Formula; Case; Method; Remark; Result
cubic zinc(II) sulfide; interstitial H atom, charge -1, atom: S with 4 Zn at 2.31 to 2.67 Å, 4.5 Å from the defect; HSE06 ΔSCF on r2SCAN geometries; such values missed their lab check, which had only other elements; S 2p BE shift vs. pristine crystal -0.69 eV
amorphous Al2O3 on monolayer MoS2; "S atom (bonded to 3 Mo at 2.39 Å; 3.1 Å from the defect's centre; 1.5 Å into the monolayer MoS2 from the interface) at an O dangling bond (backed by two Al) (charge -1; 1.1 Å into the amorphous Al2O3 from the interface) in a stack"; HSE06 ΔSCF on HSE06+D3(BJ) geometries; "atoms' shifts narrowly missed their lab check; one small model of the interface; includes a wider rearrangement of the stack"; S 2p core-level shift (CLS) referenced to the same atom in the defect-free cell -0.30 eV
a-SiO2 on monolayer MoS2; "S atom (bonded to 3 Mo at 2.37 to 2.38 Å; 2.8 Å from the defect's centre; 1.5 Å into the monolayer MoS2 from the interface) at an S vacancy with added 2 F (charge -1; spin moment 1 μB; 0.7 Å into the monolayer MoS2 from the interface) in a stack"; HSE06 ΔSCF on HSE06+D3(BJ) geometries; "atoms' shifts narrowly missed their lab check; one small model of the interface; the mean of any spin-split line; includes a wider rearrangement of the stack; atoms move off their sites"; ΔE_B(S 2p) relative to the mean defect-free monolayer MoS2 line -0.35 eV